Simulation summary

1. In7As6Sb (P1), Sn substituting for As (site 5 of 6), 1 in 12: r2SCAN unit-cell parameter a 4.349 Å, b-axis length 9.865 Å, length of lattice vector c 10.77 Å, mean dopant–neighbour distance over the 4 closest atoms 2.768 Å, relative variation of the volume per atom 1.361 %
2. Sr2CoO2Cl2 (I4/mmm), Al substituting for Co, 1 in 5: r2SCAN unit-cell parameter a 4.040 Å, length of lattice vector c 15.22 Å, mean dopant–neighbour distance over the 4 closest atoms 1.851 Å, relative variation of the volume per atom -0.026 %
3. Ta3Al2C (No. 213), substitutional zinc on the aluminum site, on 1 of 8 sublattice sites: r2SCAN unit-cell parameter a 7.057 Å, mean dopant–neighbour distance over the 12 closest atoms 2.861 Å, relative variation of the volume per atom -0.250 %
4. Zn2SiO4 (No. 122), substitutional manganese on the silicon site, on 1 of 4 sublattice sites: r2SCAN unit-cell parameter a 7.054 Å, length of lattice vector c 6.486 Å, mean dopant–neighbour distance over the 4 closest atoms 1.784 Å, relative variation of the volume per atom 1.435 %
5. ordered Cd0.375Hg0.25Zn0.375S (No. 156): HSE06 unit-cell parameter a 4.037 Å, length of lattice vector c 26.63 Å
6. ZnCN2 (No. 5), substitutional germanium on the carbon site, on 1 of 8 sublattice sites: HSE06 unit-cell parameter a 8.968 Å, length of lattice vector c 5.481 Å, mean dopant–neighbour distance over the 2 closest atoms 1.665 Å, relative variation of the volume per atom 2.458 %
7. Sr9Sn3O2 (No. 164), substitutional calcium on the strontium site (14-fold site), 11.1% Ca doping: HSE06 unit-cell parameter a 7.349 Å, length of lattice vector c 9.009 Å, mean dopant–neighbour distance over the 2 closest atoms 2.440 Å, relative variation of the volume per atom -1.951 %
8. Ti2RuZn (P4/mmm), Ni substituting for Zn, 1 in 8: r2SCAN unit-cell parameter a 3.085 Å, length of lattice vector c 6.179 Å, mean dopant–neighbour distance over the 8 closest atoms 2.666 Å, relative variation of the volume per atom -0.793 %
9. InAs (No. 136): HSE06 unit-cell parameter a 7.457 Å, length of lattice vector c 4.324 Å, mass per unit volume 5.241 g/cm³, avg. NN distance r_NN 2.628 Å, average distance d_avg from In to the 4 nearest atoms 2.650 Å; vs experimental value: InAs (zincblende, F-43m): density = 5.667 g/cm³
10. Ta2AuAl (No. 123), substitutional germanium on the aluminum site, on 1 of 8 sublattice sites: r2SCAN unit-cell parameter a 2.866 Å, length of lattice vector c 8.181 Å, mean dopant–neighbour distance over the 12 closest atoms 2.836 Å, relative variation of the volume per atom -0.126 %
11. InGaS3 (No. 169), substitutional molybdenum on the gallium site, on 1 of 6 sublattice sites: r2SCAN unit-cell parameter a 6.817 Å, length of lattice vector c 18.09 Å, mean dopant–neighbour distance over the 4 closest atoms 2.300 Å, relative variation of the volume per atom 1.304 %
12. NbSeI3 (No. 15), substitutional antimony on the selenium site, on 1 of 8 sublattice sites: r2SCAN+D3(BJ) unit-cell parameter a 7.183 Å, b-axis length 14.12 Å, length of lattice vector c 13.75 Å, mean dopant–neighbour distance over the 3 closest atoms 2.783 Å, relative variation of the volume per atom 1.252 %